Calculated properties

When a neutral Te vacancy in cubic GeTe (Fm-3m) is calculated with r2SCAN+rVV10 with the RPA's correction, the RPA-corrected E_f(V_Te) is 2.39 eV.